Calculated properties

amorphous InGaZnO4, H atom (neighbours Zn at 1.71 Å (which has 3 O), In at 1.89 Å (4 O); nearest O at 2.59 and 2.71 Å) at interstitial H (charge -1; as H on metal; nearest metals Zn at 1.7 Å, In at 1.9 Å, Zn at 2.7 Å, In at 2.9 Å and Ga at 3.3 Å) / HSE06 on r2SCAN geometries (remark: such values missed their lab check, which had only other elements; a learned potential made the glass; usually not the lowest form at this charge; includes a lasting rearrangement of the glass) / C_Q(²H) 0.072 MHz / quadrupolar asymmetry parameter η_Q 0.09